Simulation summary

bare WC(0001) with an outermost W layer, reaction RuCp2 → C10H9Ru* + H* (by C-H scission; RuCp2 = bis(cyclopentadienyl)ruthenium), slab cell with a surface area of 0.88 nm²
functional: RPBE//r2SCAN+rVV10
remark: r2SCAN+rVV10 missed its lab check on barriers; a lower, reacted state exists; the adsorbed molecule has a nearly broken bond; the saddle may be that of another motion
reaction barrier from the adsorbed state: 0.46 eV

non-crystalline HfO₂ with 6.7 surface OH groups per square nanometer, reaction acetone → C3H5O* + H* (as an enolate), slab cell with a surface area of 1.19 nm²
functional: HSE06-D3(BJ)//r2SCAN+rVV10
remark: r2SCAN+rVV10 missed its lab check on barriers; one patch of a glass that a learned potential made
reaction barrier from the adsorbed state: 0.87 eV
E_TS − E(separated reactants): -0.22 eV